We ran HSE06 on Co3Si (Pm-3m, No. 221) (+1.5% biaxial strain in the (111) plane) and found that its magnetic moment is 1.27 μB per atom. We ran LDA+U on infinite-layer LaNiO2 (-2.4% biaxial strain in the (001) plane, other dimensions held) and found that its magnetic moment is 0.21 μB per atom. When Mn5Ga (Cmmm) is calculated with GGA-PBEsol, the magnetic moment is 0.57 μB per atom. When NbO4Ti (I-4m2, No. 119) (+2% uniaxial strain along [001]) is calculated with optB88-vdW+SOC, the magnetic moment is 0.11 μB per atom. When rhombohedral BiFeO3 (-0.5% uniaxial strain along [0001]) is calculated with DD-PBE0, the magnetic moment is 0.00 μB per atom. As measured, BiFeO3 (perovskite) has a saturation moment per atom of 0.01 μB (in a saturating field, 5 K, weak ferromagnetism of canted antiferromagnet, epitaxial film, SQUID magnetometry). When AgCuO10Se4 (P-1, No. 2) is calculated with HLE16, the magnetic moment is 0.00 μB per atom. We ran LDA on HfSe2Te2V (P2/m, No. 10) (on the lattice of HfZrSe2Te2) and found that its magnetic moment is 0.19 μB per atom. We ran PBEsol+SOC on CoFe2NiPd2 (P4mm, No. 99) and found that its magnetic moment is 1.49 μB per atom. We ran PBEsol+SOC on CoSi2WZr (I-4m2, No. 119) and found that its magnetic moment is 0.26 μB per atom. When Mn3Si (P6_3/mmc, No. 194) (on the lattice of Mn3Ge) is calculated with vdW-DF2, the magnetic moment is 1.21 μB per atom. We ran r²SCAN on AsPdTi (P-62m, No. 189) and found that its magnetic moment is 0.24 μB per atom. We ran GGA-PBEsol on Ca3O4V (P2/c, No. 13) and found that its magnetic moment is 0.00 μB per atom. When Cu2FePd (P4mm, No. 99) (-1% uniaxial strain along [100]) is calculated with r²SCAN, the magnetic moment is 0.83 μB per atom. When Fe5Ni (P4/mmm, No. 123) (-1.5% uniaxial strain along [001]) is calculated with HSE06 (remark: not the ground state), the magnetic moment is 2.67 μB per atom. When L12 CrPt3 is calculated with optB88-vdW+SOC, the magnetic moment is 0.66 μB per atom. Experiment gives CrPt3 (Pm-3m) a saturation moment per atom of 0.545 μB (Cu3Au type, 0 K, ordered state). When FePd5Pt2 (I4/mmm, No. 139) is calculated with r²SCAN, the magnetic moment is 0.76 μB per atom.